## CuAgAu4 (C2/m)
r²SCAN results
mean Bader charge (Cu): 0.40 e
mean Bader charge (Ag): 0.25 e
mean Bader charge (Au): -0.16 e

## Sc4As2SeS (P2/m)
r²SCAN results
mean Bader charge (Sc): 1.65 e
mean Bader charge (As): -1.80 e
mean Bader charge (Se): -1.46 e
mean Bader charge (S): -1.54 e

## Pt5Cu6Zn (Immm)
r²SCAN results
mean Bader charge (Pt): -0.50 e
mean Bader charge (Cu): 0.33 e
mean Bader charge (Zn): 0.52 e

## Mg3CrAu12 (P4/mmm)
r²SCAN results
mean Bader charge (Mg): 1.65 e
mean Bader charge (Cr): 0.99 e
mean Bader charge (Au): -0.49 e